[r2SCAN+rVV10] wurtzite GaN with Mg on 12.5% of the cation sites and Zr on 12.5% of the cation sites, stress-free, one quasi-random Ga36Mg6Zr6N48 cell: mean Bader charge on Ga atoms = 1.65 e, mean Bader charge on Zr atoms = 2.29 e, mean Bader charge on Mg atoms = 1.70 e, mean Bader charge on N atoms = -1.74 e
[DD-PBE0 on HSE06 geometries] monoclinic hafnium dioxide, C_O-H_i complex, charge 0, spin 1/2, on the O site with 3 Hf at a mean 2.08 Å, about C1 symmetry, nucleus: O with 4 Hf at 2.12 to 2.25 Å, 2.62 Å from the atom with the most spin (remark: this charge is never the stable one): isotropic part of the ¹⁷O hyperfine tensor = -7.31 MHz, anisotropic part b of the ¹⁷O hyperfine interaction (A∥ = a_iso + 2b) = -3.78 MHz, eQV_zz/h at the ¹⁷O nucleus = -0.68 MHz, integrated spin magnetization in the atom's Voronoi volume = 0.022 electrons
[r2SCAN] an extra Zn atom in amorphous SiOₓ with x = 1.75, charge 0, mean over cells' lowest sites (remark: the glass is a bond-switching model): total spin magnetic moment = 0 Bohr magnetons
[r2SCAN + spin-orbit coupling] rock-salt LuS in Fm-3m (remark: not checked against measurements): combined area of the spin-up and spin-down Fermi surfaces = 32.2 Å⁻², average Fermi velocity = 10.4 ×10⁵ m/s, electronic density of states at the Fermi energy, N(E_F) = 0.406 states/(eV atom)
[LC-ωPBE-D3(BJ)/SMD//B3LYP-D4] P-O acid hydrolysis in PO(OH)2-OSi(OH)3 (cluster model of PSG, etchant: H3O⁺, solvent: water), 3 further explicit waters, etchant at 1 mol/L, associative path (remark: this method missed its lab check; the change with temperature is unreliable; probably too high, as the hydronium must stay beside the bond): log10 of the Eyring rate constant per bond (s⁻¹) at 80 °C and 1 M etchant = -7.4, log10 of the Eyring rate constant per bond (s⁻¹) at 160 °C and 1 M etchant = -5.8
[PBEsol] perovskite-phase PbTiO3, (001) film at +1% biaxial strain, space group Amm2, pseudocubic axes a ≤ b (remark: not checked against measurements): average polar shift of Ti in the a direction = 0.204 Å, average b-axis polar displacement of titanium atoms = 0.204 Å, mean Ti polar displacement ⟨u_c⟩ = 0.000 Å
[HSE06 on r2SCAN geometries] amorphous In-Zn mixed oxide with a molar In-to-Zn ratio of 5:1, In atom (bonded to 4 O; 2.86 Å from the defect) at interstitial H (charge -1; as H on metal; nearest metals Zn at 1.6 Å, In at 1.9 Å, In at 2.9 Å, Zn at 3.1 Å and In at 3.5 Å) (remark: such values missed their lab check, which had only other elements; a learned potential made the glass; usually not the lowest form at this charge; the sign means little, as η is near 1): QCC C_Q for In-115 = -178 MHz
[B3LYP-D4/C-PCM with no outer waters] aqueous [Sn(OH)(H2O)3]⁺, distorted seesaw, singlet: length of the O–H bond to the most positive H atom = 0.973 Å, vibrational ZPE = 219.8 kJ/mol, tin coordination number (CN) = 4